First-principles data

DFT-PBEsol run on LuSc2N3 (10-10) (P-3m1, no. 164), 8.4 Å film finished: surface energy σ = 3.40 J/m^2